PBEsol predicts that BaSI (space group Immm, no. 71) has a heat of formation of -1.75 eV per atom.
HSE06 predicts that BaAu2P4 (space group Fddd, no. 70) ((010) biaxial strain, ε = +1%) has a lowest q = 0 optical phonon frequency ν_opt (minus sign if imaginary) of 15.65 cm-1.
BEEF-vdW gives Hf2PbSiO8 (space group Cmm2) (remark: without LO-TO splitting) a highest phonon wavenumber at q = 0 (without LO–TO splitting) of 766 cm-1.
SevenNet-l3i5 (machine-learned potential) gives Heusler Ru2MnGa (space group Fm-3m) (remark: not the ground state) a lowest q = 0 optical phonon frequency ν_opt (minus sign if imaginary) of -45.56 cm-1.
HSE06 gives Cd4STe3 (space group P3m1) a computed bandgap of 1.10 eV.
r²SCAN predicts that Zr2CuPdAl2 (space group C2/m) has a spin polarization near the Fermi level of 8.40 %.
r2SCAN0+SOC predicts that Pb4CdSTe4 (space group R-3m, no. 166) (uniaxial [1-100] strain of +1%) has a cell volume per atom of 31.3 Å^3/atom.
PBEsol gives TlAu2Sb (space group Pm, no. 6) a compression modulus of 83 GPa.
PBEsol predicts that CuGaSTe (space group I212121, no. 24) has a heat of formation of -0.37 eV per atom.
AM05 gives VFeSb (space group F-43m, no. 216) a cell volume per atom of 15.5 Å^3/atom.
PBEsol gives BaSi4O9 (space group C2, no. 5) an electron band mass of 0.58 m0.
HSE06 predicts that IrCu2Zn (space group I4/mmm, no. 139) (in the IrRh2Zn lattice) has a density of electronic states g(E) within roughly 0.2 eV on either side of the Fermi level of 0.403 states/eV per atom and an avg. Fermi velocity v_F of 5.940 10⁵ m/s.
PET-MAD-S 1.6 (machine-learned potential) predicts that MgSnPAs (space group I212121, no. 24) has a lowest q = 0 optical phonon frequency ν_opt (minus sign if imaginary) of 77.25 cm-1.
PBEsol gives Y3CuSnS7 (space group P63, no. 173) ((0001) biaxial strain, ε = +1%) a lowest q = 0 optical phonon frequency ν_opt (minus sign if imaginary) of 57.53 cm-1, an average high-frequency dielectric constant of 8.496 and a long-wavelength refractive index n_∞ averaged over polarisation directions of 2.915.
HSE06 gives WMoRu4Ir2 (space group Amm2, no. 38) a computed bandgap of 0.00 eV.
EAM (force field) predicts that WPtAg (space group P4/nmm) (-2.4% biaxial strain in the (001) plane) has a lowest q = 0 optical phonon frequency ν_opt (minus sign if imaginary) of 44.82 cm-1.
HSE06 gives NaInZrSe3 (space group P21/m, no. 11) a computed bandgap of 0.86 eV.
r²SCAN predicts that ZrTi2C (space group Cmmm) has a heat of formation of -0.52 eV per atom.
vdW-DF gives Rh3In (space group Pm-3m, no. 221) (in the Pt3In lattice) a density of electronic states g(E) within roughly 0.2 eV on either side of the Fermi level of 1.465 states/eV per atom and an avg. Fermi velocity v_F of 2.541 10⁵ m/s.
rVV10 gives W2P3 (space group P63/mmc, no. 194) a heat of formation of -0.09 eV per atom.
PBEsol gives wurtzite SiGe (space group P63mc, no. 186) (at 2 GPa) a lowest q = 0 optical phonon frequency ν_opt (minus sign if imaginary) of 62.91 cm-1.
WC gives CsAgAsCl6 (space group C2) (+1% uniaxial strain along [001], other dimensions held) a computed bandgap of 0.00 eV.
r²SCAN gives Au2HPS4 (space group P1, no. 1) ((001) biaxial strain, ε = +2%) an a of 6.281 Å, a lattice parameter b of 6.292 Å, a c lattice constant of 6.300 Å, a density of 4.649 g/cm³, a mean nearest-neighbour distance of 1.944 Å and a shortest center-to-vertex distance in the H coordination polyhedron of 1.352 Å.
PBEsol predicts that CsGaCl3 (space group P-1) has a static ε_r of 5.8.
PBEsol predicts that MoAs2 (space group C2/m) (+1.6% biaxial strain in the (001) plane, other dimensions held) (remark: without LO-TO splitting) has a highest phonon wavenumber at q = 0 (without LO–TO splitting) of 288 cm-1.
DD-RSH-CAM gives Al2SeS (space group R3m, no. 160) a computed smallest valence-to-conduction band gap at the same k-point of 3.550 eV.
r²SCAN predicts that InAlPBi (space group P2221, no. 17) has a G_H of 27.41 GPa, a Young's modulus (Voigt–Reuss–Hill average) of 70.41 GPa, a ν_VRH of 0.284, a longitudinal sound speed in the polycrystalline material of 4.042 km s⁻¹, a v_t (polycrystal) of 2.219 km s⁻¹ and a θ_D^el of 241.2 K.
PET-OMat-S (machine-learned potential) predicts that Pd5Sn7 (space group I4mm, no. 107) (remark: without LO-TO splitting) has a highest phonon wavenumber at q = 0 (without LO–TO splitting) of 185 cm-1.
LDA predicts that In2S2BrI (space group Cm, no. 8) has a compression modulus of 23 GPa.
LDA gives KAgF2 (space group R-3m) (remark: doubtful: it relaxed to a cell whose proportions differ from the given one's by over 8%) a cell volume per atom of 18.6 Å^3/atom.
LDA predicts that rock-salt BaO (space group Fm-3m) has a cell volume per atom of 20.3 Å^3/atom.
r²SCAN gives TiMoCu2Ge4 (space group P4mm, no. 99) a density of electronic states g(E) within roughly 0.2 eV on either side of the Fermi level of 0.288 states/eV per atom.